At the HSEsol level, a Mn3Si4(0 0 1) slab (I4/mmm) (9.2 Å thin film) (remark: doubtful: it includes the strain energy of another functional's geometry) shows a γ_surf of 2.72 J m-2.
At the r²SCAN level, a TaAu5(0 1 0) slab (Amm2) (4.2 Å thin film) shows a density of electronic states g(E) within roughly 0.2 eV on either side of the Fermi level of 0.505 states/eV per atom.
According to GGA-PBEsol, BaSnS3 (C2/m) has a strong-absorption onset (α = 10 μm⁻¹) of 2.477 eV, a R(589 nm) of 25.44 %, a refractive index at a wavelength of 589 nm of 3.029, an extinction coefficient at 589 nm of 0.128, a refractive index at a wavelength of 193 nm of 2.049 and an extinction coefficient at 193 nm of 2.118.
At the r²SCAN level, the (001) surface of MgSc3In (Cmcm) (9.3 Å film) shows a mean nearest-neighbour distance of 3.045 Å, a slab thickness d between the centres of the outermost atoms of 7.319 Å and a shortest interatomic distance d_min of 3.004 Å.
At the r2SCAN+SOC level, S substituting for Te (site 1 of 2) in Y4SnPTe2 (P2/m) (1 in 8) shows a density of electronic states g(E) within roughly 0.4 eV on either side of the Fermi level of 0.287 states/eV per atom.
According to HSE, neutral hydrogen in an interstitial position in PdZn2F6 (P-31m) (27-atom supercell) (remark: doubtful: a missing or small moment may come from starting with too little spin, or none) has a density of electronic states g(E) within roughly 0.4 eV on either side of the Fermi level of 0.260 states/eV per atom.
At the LDA level, a CuGePSe(11-20) slab (R3m) (13.4 Å thin film) shows a density of electronic states g(E) within roughly 0.2 eV on either side of the Fermi level of 0.197 states/eV per atom.
At the r²SCAN level, a substitutional germanium impurity at the gallium site in AgZn2GaSe4 (Pm) (substituted fraction x = 1/4) shows a net spin magnetisation per cell of 0.985 μB and a maximum local spin moment of 0.156 μB.